DFT results

Q: What does DFT (PBEsol) give for monoclinic Al2 Ga1 in C2/m, No. 12?
A: The lattice constant a is 14.74 Å, the lattice constant b is 2.935 Å, the lattice constant c is 4.845 Å, the density is 4.103 g/cm³, the mean distance to the nearest neighbour is 2.827 Å and the β of the conventional cell is 107.2 °.

Task: estimate the PBE+D3(BJ) result for Hf substituting for Zr in ZrMoS4 in Pmmn (1 in 4).
Answer: lattice constant a 3.312 Å, lattice constant b 11.77 Å, lattice constant c 5.852 Å, mean distance from the doped site to its 6 nearest neighbours 2.528 Å and change in volume per atom -0.172 %

Q: What does r2SCAN meta-GGA give for substitutional aluminum (AlC) in BC8 C (substituted fraction x = 1/32)?
A: The lattice constant a is 4.547 Å, the mean distance from the doped site to its 4 nearest neighbours is 1.869 Å and the change in volume per atom is 5.049 %.

In the lab, CuS (P63/mmc) shows a = 3.796, c = 16.36 Å (covellite).
Task: estimate the DFT (PBEsol) result for covellite CuS in P6_3/mmc, No. 194.
Answer: lattice constant a 3.755 Å and lattice constant c 16.23 Å

Task: estimate the r2SCAN meta-GGA result for trigonal C1 Mo1 Si1 W1 in P3m1, No. 156.
Answer: lattice constant a 2.987 Å and lattice constant c 6.499 Å

Task: estimate the DFT (PBEsol) result for an ultrathin sheet of ordered In0.5Ga0.5Te.
Answer: lattice constant a 4.166 Å and height between the outermost atoms 5.276 Å

Task: estimate the DFT (PBE) result for WMoAl10 in P312.
Answer: lattice constant a 4.916 Å and lattice constant c 8.887 Å

Task: estimate the DFT (PBEsol) result for I substituting for S in Ge2STe in Cm (under -2% of biaxial strain in the (100) plane ({0001} on the underlying hexagonal axes), 1 in 9).
Answer: lattice constant a 7.457 Å, lattice constant b 3.902 Å, lattice constant c 6.664 Å, mean distance from the doped site to its 3 nearest neighbours 2.946 Å and change in volume per atom 2.941 %